Crystal & Symmetry & System & Functional & Density of states within about 0.4 eV of the Fermi level [states/eV per atom] \\
\hline
CuSbSnS4 & Imma & neutral H interstitial, 28-atom cell & r2SCAN+rVV10+SOC & 0.182 \\